Calculated properties

TeSe [Fddd] / DFT-HSE06 / theoretical band gap 1.11 eV; vs lab value: Se0.5Te0.5 (alloy, P3121): optical gap 0.75 eV (approximate, nominal composition, optical absorption)
MgCoNiSn [#216] / DFT-r2SCAN / theoretical band gap 0.00 eV
Ba2AuGaTe5 [Cmc21] / DFT-HSE06 / theoretical band gap 0.00 eV
BaMgB2O5 [#5] / DFT-HSE06 / theoretical band gap 6.17 eV
C5H11NO2 [#62] / DFT-HSE06 / theoretical band gap 6.68 eV
NiPt3 [#194] / DFT-r2SCAN / theoretical band gap 0.00 eV
weberite-type Ag2MgCrF7 [Imma] / DFT-HSE06 / theoretical band gap 3.96 eV
Cs2SeI6 [#225] / r2SCAN+rVV10 / theoretical band gap 0.85 eV